Calculated properties

SiO2(101) (α-cristobalite, 4.9 single silanols/nm²), reaction O-AlMeCl* + N2O → O-AlCl(OMe)* + N2 (oxidant's insertion; following O-H* + AlMe2Cl → O-AlMeCl* + CH4; the grafted Al is bonded to one O and one OH of the surface), slab area 1.63 nm² per cell
functional: HSE06-D3(BJ)//r2SCAN+rVV10
slab LUMO energy relative to vacuum after the reaction step (any gaseous product removed): -1.52 eV

otherwise clean AlN(10-10), reaction NH3(g) + Cl* → NH2* + HCl(g) (exchange with a surface group; the molecule's H atom bonds to the surface group's Cl atom, and the rest of the molecule stays on the surface) at a surface Al atom, a neighbouring N bears H, 1.23 nm² cell
functional: r2SCAN+rVV10
remark: its k-points omit Γ, so the gap may be too wide
slab LUMO energy relative to vacuum after the reaction step (any gaseous product removed): -2.45 eV

hydroxylated m-HfO2(-111) with 2.3 terminal and 2.3 bridging OH per nm², reaction O-H* + AlMeCl2 → O-AlCl2* + CH4 (first ligand exchange), slab area 1.31 nm² per cell
functional: HSE06-D3(BJ)//r2SCAN+rVV10
slab LUMO energy relative to vacuum after the reaction step (any gaseous product removed): -2.06 eV

Si(100)-(2×1), with one H on each dimer atom, reaction Si-H* + Ga(NMe2)3 → Si-Ga(NMe2)2* + HNMe2 (ligand exchange on a hydrogen-ended surface), 1.18 nm² cell
functional: r2SCAN+rVV10
remark: its k-points omit Γ, so the gap may be too wide
slab LUMO energy relative to vacuum after the reaction step (any gaseous product removed): -3.31 eV

otherwise clean GaP(001) with the 2×4 mixed-dimer reconstruction, reaction PH3(g) + Cl* → PH2* + HCl(g) (exchange with a surface group; the molecule's H atom bonds to the surface group's Cl atom, and the rest of the molecule stays on the surface) at a surface Ga atom, adsorbate on an adjacent P: H, cell area: 2.36 nm²
functional: HSE06-D3(BJ)//r2SCAN+rVV10
remark: its k-points omit Γ, so the gap may be too wide
slab LUMO energy relative to vacuum after the reaction step (any gaseous product removed): -3.22 eV

diamond(100)-(2×1), with one H on each dimer atom, etch step (*C)2(*CH)CH + CH3(g) → (*C)2(*CH)C• + CH4(g) (CH3• taking H), supercell cross-section 1.01 nm²
functional: HSE06-D3(BJ)//r2SCAN+rVV10
remark: its k-points omit Γ, so the gap may be too wide
lowest unoccupied energy level of the slab relative to vacuum after the reaction step and removal of any gaseous product: -1.46 eV